Simulation summary

[PBEsol on rescaled r2SCAN geometries] W [Im-3m], isolated [100] nanowire with a diameter of 1.27 nm, made, longitudinal transport at 300 K, 25 atoms per period (remark: not checked against measurements): ballistic conductance = 18.5 G₀, area-specific ballistic conductance G_bal/A = 1.15 ×10¹⁵ S/m², specific ballistic conductance (G/A) divided by its bulk value = 1.16, conductivity ratio σ/σ_bulk assuming equal, constant relaxation times = 0.862
[r2SCAN] AsNb [I41md], isolated [110] nanowire with a diameter of 0.43 nm, made, 4 atoms per unit cell, composition Nb2As2, T = 300 K, transport along the wire axis (remark: not checked against measurements; magnetic here, unlike the bulk, perhaps spuriously): ballistic conductance = 1.50 G₀, area-specific ballistic conductance G_bal/A = 0.804 ×10¹⁵ S/m², specific ballistic conductance (G/A) divided by its bulk value = 14.3, conductivity ratio σ/σ_bulk assuming equal, constant relaxation times = 28.9, percentage of ballistic conductance carried by majority-spin electrons = 67 %
[PBEsol + non-self-consistent spin-orbit coupling on rescaled r2SCAN geometries] IrAl [Pm-3m], free-standing 1.21 nm diameter [110] nanowire, 36 atoms per repeat, as Al18Ir18, 300 K, current along the wire (remark: not checked against measurements; functionals differ widely on its moments): ballistic conductance at -0.2 eV relative to the Fermi level = 7.92 G₀, ballistic conductance at -0.1 eV relative to the Fermi level = 7.48 G₀, ballistic conductance at +0.1 eV relative to the Fermi level = 6.49 G₀, ballistic conductance at +0.2 eV relative to the Fermi level = 5.97 G₀
[RPBE on rescaled r2SCAN geometries] TiSi [Pnma], free-standing 0.56 nm diameter [010] nanowire, 6 atoms per repeat, as Ti3Si3, 300 K, current along the wire (remark: not checked against measurements): ballistic conductance at -0.2 eV relative to the Fermi level = 1.94 G₀, ballistic conductance at -0.1 eV relative to the Fermi level = 1.56 G₀, ballistic conductance at +0.1 eV relative to the Fermi level = 1.13 G₀, ballistic conductance at +0.2 eV relative to the Fermi level = 1.51 G₀
[PBEsol] Co [P63/mmc], isolated [0001] nanowire with a diameter of 0.58 nm, made, longitudinal transport at 300 K, 10 atoms per period (remark: not checked against measurements; a lower magnetic state may have been missed): ballistic conductance = 5.41 G₀, area-specific ballistic conductance G_bal/A = 1.61 ×10¹⁵ S/m², specific ballistic conductance (G/A) divided by its bulk value = 1.16, conductivity ratio σ/σ_bulk assuming equal, constant relaxation times = 1.26, percentage of ballistic conductance carried by majority-spin electrons = 46 %
[r2SCAN] PtSi [Pnma], isolated [010] nanowire with a diameter of 0.46 nm, made, 4 atoms per unit cell, composition Pt2Si2, T = 300 K, transport along the wire axis (remark: not checked against measurements; the relaxation wasn't fully converged; magnetic here, unlike the bulk, perhaps spuriously; functionals differ widely on its moments; its moments gain little, and may vanish with more k-points): ballistic conductance = 2.73 G₀, area-specific ballistic conductance G_bal/A = 1.27 ×10¹⁵ S/m², specific ballistic conductance (G/A) divided by its bulk value = 2.95, conductivity ratio σ/σ_bulk assuming equal, constant relaxation times = 2.80, percentage of ballistic conductance carried by majority-spin electrons = 55 %
[PBEsol + non-self-consistent spin-orbit coupling on rescaled r2SCAN geometries] Pd2Si [P-62m], free-standing 0.47 nm diameter [2-1-10] nanowire, 8 atoms per repeat, as Pd5Si3, 300 K, current along the wire (remark: not checked against measurements; partly reconstructed from the ideal cut; functionals differ widely on its moments): ballistic conductance = 1.50 G₀, area-specific ballistic conductance G_bal/A = 0.672 ×10¹⁵ S/m², specific ballistic conductance (G/A) divided by its bulk value = 1.92, conductivity ratio σ/σ_bulk assuming equal, constant relaxation times = 1.22
[RPBE on rescaled r2SCAN geometries] Si2W [I4/mmm], isolated [100] nanowire with a diameter of 0.46 nm, made, 4 atoms per unit cell, composition W2Si2, T = 300 K, transport along the wire axis (remark: not checked against measurements; the relaxation wasn't fully converged; functionals differ widely on its moments): ballistic conductance at -0.2 eV relative to the Fermi level = 3.64 G₀, ballistic conductance at -0.1 eV relative to the Fermi level = 3.48 G₀, ballistic conductance at +0.1 eV relative to the Fermi level = 3.98 G₀, ballistic conductance at +0.2 eV relative to the Fermi level = 3.83 G₀
[r2SCAN] NTa [P-6m2], isolated [0001] nanowire with a diameter of 0.44 nm, made, 4 atoms per unit cell, composition Ta2N2, T = 300 K, transport along the wire axis (remark: not checked against measurements; magnetic here, unlike the bulk, perhaps spuriously): ballistic conductance at -0.2 eV relative to the Fermi level = 1.23 G₀, ballistic conductance at -0.1 eV relative to the Fermi level = 1.49 G₀, ballistic conductance at +0.1 eV relative to the Fermi level = 2.09 G₀, ballistic conductance at +0.2 eV relative to the Fermi level = 1.80 G₀
[PBEsol + non-self-consistent spin-orbit coupling on rescaled r2SCAN geometries] Ta [Im-3m], isolated [100] nanowire with a diameter of 1.06 nm, made, longitudinal transport at 300 K, 16 atoms per period (remark: not checked against measurements; run without spin, though it may be magnetic): ballistic conductance = 12.6 G₀, area-specific ballistic conductance G_bal/A = 1.13 ×10¹⁵ S/m², specific ballistic conductance (G/A) divided by its bulk value = 0.605, conductivity ratio σ/σ_bulk assuming equal, constant relaxation times = 0.414
[RPBE on rescaled r2SCAN geometries] Mo [Im-3m], free-standing 0.62 nm diameter [100] nanowire, 6 atoms per repeat, 300 K, current along the wire (remark: not checked against measurements; very sensitive to the Fermi level): ballistic conductance = 3.45 G₀, area-specific ballistic conductance G_bal/A = 0.886 ×10¹⁵ S/m², specific ballistic conductance (G/A) divided by its bulk value = 0.710, conductivity ratio σ/σ_bulk assuming equal, constant relaxation times = 0.409
[PBEsol on rescaled r2SCAN geometries] Au [Fm-3m], isolated [110] nanowire with a diameter of 1.52 nm, made, longitudinal transport at 300 K, 30 atoms per period (remark: not checked against measurements): ballistic conductance = 20.3 G₀, area-specific ballistic conductance G_bal/A = 0.889 ×10¹⁵ S/m², specific ballistic conductance (G/A) divided by its bulk value = 0.968, conductivity ratio σ/σ_bulk assuming equal, constant relaxation times = 0.852
[r2SCAN] MoP [P-6m2], isolated [2-1-10] nanowire with a diameter of 0.83 nm, made, 12 atoms per unit cell, composition Mo6P6, T = 300 K, transport along the wire axis (remark: not checked against measurements; magnetic here, unlike the bulk, perhaps spuriously; functionals differ widely on its moments): ballistic conductance at -0.2 eV relative to the Fermi level = 4.80 G₀, ballistic conductance at -0.1 eV relative to the Fermi level = 3.20 G₀, ballistic conductance at +0.1 eV relative to the Fermi level = 4.12 G₀, ballistic conductance at +0.2 eV relative to the Fermi level = 3.77 G₀
[r2SCAN] TiSi2 [Fddd], free-standing 0.79 nm diameter [001] nanowire, with a the shortest axis and c the longest, 30 atoms per repeat, as Ti10Si20, 300 K, current along the wire (remark: not checked against measurements; partly reconstructed from the ideal cut; gapped, so only thermal carriers conduct and the value is very unsure): ballistic conductance = 0.147 G₀, area-specific ballistic conductance G_bal/A = 0.0232 ×10¹⁵ S/m², specific ballistic conductance (G/A) divided by its bulk value = 0.0433, conductivity ratio σ/σ_bulk assuming equal, constant relaxation times = 0.0071
[RPBE on rescaled r2SCAN geometries] AlPt [P213], isolated [110] nanowire with a diameter of 0.46 nm, made, 8 atoms per unit cell, composition Al4Pt4, T = 300 K, transport along the wire axis (remark: not checked against measurements; partly reconstructed from the ideal cut): ballistic conductance at -0.2 eV relative to the Fermi level = 2.52 G₀, ballistic conductance at -0.1 eV relative to the Fermi level = 0.331 G₀, ballistic conductance at +0.1 eV relative to the Fermi level = 0.378 G₀, ballistic conductance at +0.2 eV relative to the Fermi level = 1.82 G₀
[RPBE on rescaled PBEsol geometries] AlCo [Pm-3m], isolated [110] nanowire with a diameter of 0.66 nm, made, 12 atoms per unit cell, composition Al6Co6, T = 300 K, transport along the wire axis (remark: not checked against measurements): ballistic conductance = 3.24 G₀, area-specific ballistic conductance G_bal/A = 0.718 ×10¹⁵ S/m², specific ballistic conductance (G/A) divided by its bulk value = 1.71, conductivity ratio σ/σ_bulk assuming equal, constant relaxation times = 1.41, percentage of ballistic conductance carried by majority-spin electrons = 62 %
[PBEsol on rescaled r2SCAN geometries] CoSi [P213], free-standing 0.55 nm diameter [110] nanowire, 14 atoms per repeat, as Co7Si7, 300 K, current along the wire (remark: not checked against measurements; partly reconstructed from the ideal cut; very sensitive to the Fermi level): ballistic conductance at -0.2 eV relative to the Fermi level = 1.66 G₀, ballistic conductance at -0.1 eV relative to the Fermi level = 2.03 G₀, ballistic conductance at +0.1 eV relative to the Fermi level = 1.25 G₀, ballistic conductance at +0.2 eV relative to the Fermi level = 0.999 G₀
[r2SCAN] MoSi2 [I4/mmm], isolated [110] nanowire with a diameter of 1.26 nm, made, 42 atoms per unit cell, composition Mo14Si28, T = 300 K, transport along the wire axis (remark: not checked against measurements; magnetic here, unlike the bulk, perhaps spuriously; functionals differ widely on its moments; its moments gain little, and may vanish with more k-points): ballistic conductance = 2.94 G₀, area-specific ballistic conductance G_bal/A = 0.184 ×10¹⁵ S/m², specific ballistic conductance (G/A) divided by its bulk value = 1.63, conductivity ratio σ/σ_bulk assuming equal, constant relaxation times = 0.655, percentage of ballistic conductance carried by majority-spin electrons = 45 %
[r2SCAN] Al3Sc [Pm-3m], isolated [110] nanowire with a diameter of 0.95 nm, made, 24 atoms per unit cell, composition Al18Sc6, T = 300 K, transport along the wire axis (remark: not checked against measurements): ballistic conductance = 5.10 G₀, area-specific ballistic conductance G_bal/A = 0.558 ×10¹⁵ S/m², specific ballistic conductance (G/A) divided by its bulk value = 0.976, conductivity ratio σ/σ_bulk assuming equal, constant relaxation times = 0.609
[PBEsol on rescaled r2SCAN geometries] NbP [I41md], isolated [110] nanowire with a diameter of 1.25 nm, made, 36 atoms per unit cell, composition Nb18P18, T = 300 K, transport along the wire axis (remark: not checked against measurements; partly reconstructed from the ideal cut; functionals differ widely on its moments; its moments gain little, and may vanish with more k-points; the k-mesh may miscount a channel): ballistic conductance = 2.63 G₀, area-specific ballistic conductance G_bal/A = 0.170 ×10¹⁵ S/m², specific ballistic conductance (G/A) divided by its bulk value = 2.36, conductivity ratio σ/σ_bulk assuming equal, constant relaxation times = 0.613
[r2SCAN] Rh [Fm-3m], isolated [111] nanowire with a diameter of 1.06 nm, made, longitudinal transport at 300 K, 42 atoms per period (remark: not checked against measurements; magnetic here, unlike the bulk, perhaps spuriously; functionals differ widely on its moments; the k-mesh may miscount a channel): ballistic conductance = 4.76 G₀, area-specific ballistic conductance G_bal/A = 0.421 ×10¹⁵ S/m², specific ballistic conductance (G/A) divided by its bulk value = 0.190, conductivity ratio σ/σ_bulk assuming equal, constant relaxation times = 0.0368, percentage of ballistic conductance carried by majority-spin electrons = 50 %
[r2SCAN] RuSi [Pm-3m], isolated [100] nanowire with a diameter of 0.47 nm, made, 4 atoms per unit cell, composition Ru2Si2, T = 300 K, transport along the wire axis (remark: not checked against measurements): ballistic conductance at -0.2 eV relative to the Fermi level = 2.93 G₀, ballistic conductance at -0.1 eV relative to the Fermi level = 2.26 G₀, ballistic conductance at +0.1 eV relative to the Fermi level = 2.97 G₀, ballistic conductance at +0.2 eV relative to the Fermi level = 3.34 G₀
[RPBE on rescaled r2SCAN geometries] Al [Fm-3m], isolated [110] nanowire with a diameter of 1.98 nm, made, longitudinal transport at 300 K, 55 atoms per period (remark: not checked against measurements): ballistic conductance at -0.2 eV relative to the Fermi level = 34.5 G₀, ballistic conductance at -0.1 eV relative to the Fermi level = 38.5 G₀, ballistic conductance at +0.1 eV relative to the Fermi level = 36.2 G₀, ballistic conductance at +0.2 eV relative to the Fermi level = 42.1 G₀
[RPBE on rescaled r2SCAN geometries] NiSi2 [Fm-3m], free-standing 0.43 nm diameter [100] nanowire, 6 atoms per repeat, as Ni2Si4, 300 K, current along the wire (remark: not checked against measurements; partly reconstructed from the ideal cut): ballistic conductance at -0.2 eV relative to the Fermi level = 1.20 G₀, ballistic conductance at -0.1 eV relative to the Fermi level = 0.882 G₀, ballistic conductance at +0.1 eV relative to the Fermi level = 1.35 G₀, ballistic conductance at +0.2 eV relative to the Fermi level = 1.98 G₀